Formula, Case, Theory, Remark, Result
oxidation of the Ge-Si bond in the SiGe cluster model Ge(OH)3-SiH3 by aqueous peracetic acid, "3 extra explicit H2O, [etchant] = 1 M, multistep oxidation pathway", ωB97M-V/C-PCM//B3LYP-D4, this method missed its lab check; the change with temperature is unreliable; ωB97M-V's barriers for Ge and SiGe are far above those from measured etch rates, "log10 of the Eyring rate per bond in s⁻¹ (80 °C, 1 mol/L of etchant) -0.2"
"breaking of the Ge-O bond in a cluster model of GeO2, Ge(OH)3-OGe(OH)3, on reaction with HCl in the aqueous phase", "3 more waters included explicitly, 1 mol dm⁻³ etchant with its components already associated, proceeds associatively", PBE0-D3(BJ)/SMD//B3LYP-D4, this method missed its lab check; the change with temperature is unreliable, "log10 of the Eyring rate per bond in s⁻¹ (80 °C, 1 mol/L of preassociated etchant) 7.3"